First-principles data

r2SCAN-L gives Sc₆As₂PS₃ [C2/m] a density of states within about 0.4 eV of the Fermi level of 0.414 states/eV per atom and an energy of mixing from Sc2AsS and Sc2PS in the R-3m structure of 1.417 meV/atom.
DFT-PBEsol predicts that Cu4In3AuSn4 [I-42m] (remark: doubtful) has a density of states within about 0.4 eV of the Fermi level of 0.372 states/eV per atom and an energy of mixing from CuInSn and CuAuSn in the P42/mmc structure of -0.407 meV/atom.
DFT-PBEsol gives Cu10AgAu [C2/m] a density of states within about 0.4 eV of the Fermi level of 0.305 states/eV per atom, a shear modulus (Hill average) of 52.45 GPa, a Young's modulus (Hill average) of 142.2 GPa, a highest zone-centre vibration of the computed cell of 249.5 cm⁻¹, an energy of mixing from Cu5Au and Cu5Ag in the Cmmm structure of -0.609 meV/atom and a Poisson's ratio (Hill average) of 0.355.
DFT-PBEsol gives TiB [Pnma] a density of states within about 0.4 eV of the Fermi level of 0.541 states/eV per atom.
r2SCAN+SOC predicts that TiV₂Rh₉ [P3̄m1] has a density of states within about 0.4 eV of the Fermi level of 0.664 states/eV per atom.
DFT-PBEsol predicts that Ca₃Cu₂O₅ [Immm] has a density of states within about 0.4 eV of the Fermi level of 0.191 states/eV per atom, a shear modulus (Hill average) of 68.95 GPa, a Young's modulus (Hill average) of 175.2 GPa, a Poisson's ratio (Hill average) of 0.270, a longitudinal speed of sound in a polycrystal of 6.928 km/s and a transverse speed of sound in a polycrystal of 3.888 km/s.
DFT-r2SCAN predicts that NiZnAl₄ [I4₁/amd] has a density of states within about 0.4 eV of the Fermi level of 0.296 states/eV per atom.
r2SCAN+SOC predicts that Ba₂Mg₂CuAg [Imma] has a density of states within about 0.4 eV of the Fermi level of 0.710 states/eV per atom.
MN12-L predicts that AlB2-type TiB₂ [P6/mmm] has a density of states within about 0.4 eV of the Fermi level of 0.132 states/eV per atom.
r2SCAN+SOC gives Ba₂HfZrAu₄Ga₄ [Imm2] a density of states within about 0.4 eV of the Fermi level of 0.375 states/eV per atom.
DFT-PBEsol gives Si₃CSn₂ [Imm2] a density of states within about 0.4 eV of the Fermi level of 0.252 states/eV per atom and a highest zone-centre vibration of the computed cell of 494.1 cm⁻¹.
DFT-HSE06 predicts that La₆InAgZn₄ [I4/mmm] (+2.4% [001] uniaxial strain, lateral dimensions fixed) has a density of states within about 0.4 eV of the Fermi level of 0.822 states/eV per atom.